Computed values

Calculations on a single W adatom at a triangular-microfacet step edge (B step) on the (111) face of Pt with RPBE (remark: the same calculation in r2SCAN+rVV10 missed its lab check on barriers; the adatom is metastable, as it's lower once it enters or rearranges the surface; the program warned about an electronic state) yield a barrier for descending the step by exchange, from its upper edge of 0.244 eV and a Ehrlich-Schwoebel barrier by exchange (descent saddle less terrace saddle) of -0.024 eV.
Calculations on a single Ir adatom at a B-type step on Ir(111) with 50% Ta in the edge row, at every other site with r2SCAN+rVV10 (remark: this method missed its lab check on barriers; the program warned about an electronic state; the added element's arrangement is assumed) yield a barrier for descending the step by exchange, from its upper edge of 0.438 eV and a Ehrlich-Schwoebel barrier by exchange (descent saddle less terrace saddle) of -0.592 eV.